InAl2PSb2 (space group Imm2)
functional: PBEsol+D3(BJ)
computed band gap: 0.9 eV

NbNi (space group P4/mmm), on the lattice of VNi
functional: DFT (LDA)
net magnetic moment: 0.0 μB/atom

CsNa2Au3Bi2 (space group R-3m)
functional: DFT (r2SCAN)
remark: doubtful: two programs disagree under PBEsol
lattice constant c: 24.80 Å

NaIn2GaI4 (space group P2/m), under uniaxial strain of +0.75% in the [001] direction
functional: DFT (r2SCAN)
volume: 39 Å³/atom

wurtzite BeO (space group P63mc), +5.4% shear strain between [11-20] and [0001]
functional: r²SCAN+rVV10
computed smallest direct gap: 8.337 eV
experimental value: unstrained BeO (P63mc): band gap 10.4 eV

BaCa2Br6 (space group P-31m), +2.4% strain along [0001], no Poisson relaxation
functional: PET-OMat-S (machine-learned potential)
lowest optical phonon at the zone centre (negative if imaginary): 26.61 cm⁻¹

ordered AuAl0.5Ga0.5S0.5Se1.5 (space group P1)
functional: hybrid DFT (HSE06)
computed band gap: 2.1 eV

CaCu2SiTe4 (space group I-42m)
functional: hybrid DFT (HSE06)
formation energy: -0.5 eV/atom

LuAl3O6 (space group R3)
functional: DFT-PBEsol
elastic Debye temperature: 654.5 K

Ba2InAlO5 (space group Imma)
functional: DFT (r2SCAN)
shear modulus (Hill average): 60.01 GPa
Young's modulus (Hill average): 153.2 GPa
highest zone-centre vibration of the computed cell: 817.7 cm⁻¹
Poisson's ratio (Hill average): 0.276
longitudinal speed of sound in a polycrystal: 5.697 km/s
transverse speed of sound in a polycrystal: 3.167 km/s

ordered ScGa0.5Al0.5 (space group Fm-3m)
functional: DFT (LDA)
formation energy: -0.6 eV/atom

Cd2Mg3ZnSe6 (space group P1)
functional: DFT (r2SCAN)
volume: 26 Å³/atom

Rb2Sb2STe2Se (space group P1)
functional: DFT-PBEsol
bulk modulus: 12 GPa

Si2GeS6 (space group Fdd2)
functional: DFT-PBEsol
formation energy: -0.6 eV/atom

HfZrTiN3 (space group P63mc)
functional: LAK
remark: doubtful: it includes the strain energy of another functional's geometry
formation energy: -1.7 eV/atom

Mg2SiO4 (space group P-3m1), +1.5% biaxial strain in the (0001) plane
functional: DFT-PBEsol
energy relative to the unstrained cell: 2.948 meV/atom
mean in-plane stress, positive in tension: 3.277 GPa